First-principles data

r²SCAN+D3(BJ)-ATM gives the (11-20) surface of LaYO3 [P-3m1] (3.8 Å film) an ionisation energy of 4.52 eV. PW91 predicts that the Zn3SO2(1 1 0) surface [Cmc21] (10.4 Å film) has an ionisation energy of 6.48 eV. GGA-PBEsol predicts that the In2AsSb(11-20) surface [R3m] (4.5 Å film) has an ionisation energy of 4.95 eV. GGA-PBE gives the (010) surface of Na2MnCl4 [Pbam] (6.0 Å film) an ionisation energy of 5.41 eV. r²SCAN+D3(BJ) predicts that the (11-20) surface of MgCd4Se5 [R3m] (6.5 Å film) has an ionisation energy of 5.99 eV. GGA-PBEsol predicts that the Al2InP3(11-20) surface [P3m1] (5.9 Å film) has an ionisation energy of 5.55 eV. GGA-PBE gives a 2D sheet of MoS2 (moly disulfide) an ionisation energy of 5.92 eV. GGA-PBEsol predicts that a (100) film of ZrO2 (about 9 Å thick) has an ionisation energy of 5.16 eV.